DFT results

Calculations on initially bare wurtzite ZnO(10-10) after replacing 3.0 O per nm² by 2 Br apiece (1.34 nm² supercell) with r2SCAN+rVV10 (remark: a rebuilt layer, which a real surface needn't reach; from a provisional projection) yield a mean ICOHP of the intact Zn–O back bonds before modification, for surface Zn bonded to 1 Br of the added atoms of -2.17 eV and a back-bond strength as mean ICOHP after modification, intact Zn–O bonds of surface Zn bonded to 1 added Br of -2.13 eV.
With r2SCAN+rVV10, we obtain for bare HfO2(001) (monoclinic, rearranged, 2.8 HBr adsorbed per nm²) (1.05 nm² supercell) (remark: from a provisional projection) a mean ICOHP of the intact Hf–O back bonds before modification, for surface Hf bonded to 1 Br of the added atoms of -5.34 eV and a back-bond strength as mean ICOHP after modification, intact Hf–O bonds of surface Hf bonded to 1 added Br of -4.83 eV.
With r2SCAN+rVV10, we obtain for initially clean rutile TiO2(110) with 5.2 adsorbed HCl molecules per nm² (1.15 nm² supercell) (remark: a rebuilt layer, which a real surface needn't reach; from a provisional projection; sensitive to the slab's thickness) a mean ICOHP of the intact Ti–O back bonds before modification, for surface Ti bonded to 1 Cl of the added atoms of -4.24 eV and a back-bond strength as mean ICOHP after modification, intact Ti–O bonds of surface Ti bonded to 1 added Cl of -4.27 eV.
With r2SCAN+rVV10, we obtain for hydroxyl-terminated monoclinic-phase ZrO2(-111) carrying 4.5 bridging OH groups per nm², after 1.5 OH groups per nm² were each replaced by one Br (1.33 nm² supercell) (remark: from a provisional projection) a mean ICOHP of the intact Zr–O back bonds before modification, for surface Zr bonded to 1 Br of the added atoms of -3.87 eV and a back-bond strength as mean ICOHP after modification, intact Zr–O bonds of surface Zr bonded to 1 added Br of -4.01 eV.
Calculations on hydroxylated bixbyite In2O3(111), with 3.4 bridging OH per nm², after replacing 3.4 OH per nm² by Cl (1.78 nm² supercell) with r2SCAN+rVV10 (remark: from a provisional projection) yield a mean ICOHP of the intact In–O back bonds before modification, for surface In bonded to 1 Cl of the added atoms of -3.45 eV and a back-bond strength as mean ICOHP after modification, intact In–O bonds of surface In bonded to 1 added Cl of -3.51 eV.
With r2SCAN+rVV10, we obtain for HBr-treated amorphous InGaZnO4 (bare before treatment, 7.7 HBr/nm² adsorbed) (1.16 nm² supercell) (remark: a rebuilt layer, which a real surface needn't reach; from a provisional projection; one patch of a glass that a learned potential made) a mean ICOHP of the intact Zn–O back bonds before modification, for surface Zn bonded to 1 Br of the added atoms of -2.09 eV and a back-bond strength as mean ICOHP after modification, intact Zn–O bonds of surface Zn bonded to 1 added Br of -1.91 eV.
With r2SCAN+rVV10, we obtain for HF-treated amorphous Al2O3 (bare before treatment, 2.7 HF/nm² adsorbed) (1.11 nm² supercell) (remark: a rebuilt layer, which a real surface needn't reach; from a provisional projection; one patch of a glass that a learned potential made) a mean ICOHP of the intact Al–O back bonds before modification, for surface Al bonded to 1 F of the added atoms of -5.74 eV and a back-bond strength as mean ICOHP after modification, intact Al–O bonds of surface Al bonded to 1 added F of -5.22 eV.
Calculations on a rearranged form of amorphous SiO2 with F, after adsorbing 1.4 HF per nm² (1.45 nm² cell) with r2SCAN+rVV10 (remark: a rebuilt layer, which a real surface needn't reach; from a provisional projection; one patch of a glass that a learned potential made) yield a mean ICOHP of the intact Si–O back bonds before modification, for surface Si bonded to 1 F of the added atoms of -9.04 eV and a back-bond strength as mean ICOHP after modification, intact Si–O bonds of surface Si bonded to 1 added F of -9.20 eV.
Calculations on initially clean bixbyite Y2O3(111) after adsorption of 4.6 HF/nm² (1.94 nm² supercell) with r2SCAN+rVV10 (remark: a rebuilt layer, which a real surface needn't reach; from a provisional projection) yield a mean ICOHP of the intact Y–O back bonds before modification, for surface Y bonded to 1 F of the added atoms of -3.69 eV and a back-bond strength as mean ICOHP after modification, intact Y–O bonds of surface Y bonded to 1 added F of -3.27 eV.
With r2SCAN+rVV10, we obtain for HBr-covered MgO(100) (5.7 HBr/nm², initially bare) (1.41 nm² supercell) (remark: a rebuilt layer, which a real surface needn't reach; from a provisional projection) a mean ICOHP of the intact Mg–O back bonds before modification, for surface Mg bonded to 1 Br of the added atoms of -1.37 eV and a back-bond strength as mean ICOHP after modification, intact Mg–O bonds of surface Mg bonded to 1 added Br of -1.28 eV.
With r2SCAN+rVV10, we obtain for Br-substituted hydroxylated hexagonal La2O3(0001) (rearranged OH termination, 7.5 OH replaced per nm²) (1.20 nm² supercell) (remark: a rebuilt layer, which a real surface needn't reach; from a provisional projection) an average ICOHP of uncleaved lanthanum–oxygen back bonds before the surface is modified (raised surface La with 3 added Br attached) of -2.95 eV and a mean ICOHP per surviving La–O back bond on the modified surface (lifted surface La bonded to 3 of the added Br atoms) of -4.02 eV.
With r2SCAN+rVV10, we obtain for a reconstructed, initially bare β-Ga2O3(010) surface with 10.2 HCl/nm² adsorbed (1.37 nm² supercell) (remark: a rebuilt layer, which a real surface needn't reach; from a provisional projection) a mean ICOHP of the intact Ga–O back bonds before modification, for surface Ga bonded to 1 Cl of the added atoms of -4.77 eV and a back-bond strength as mean ICOHP after modification, intact Ga–O bonds of surface Ga bonded to 1 added Cl of -4.47 eV.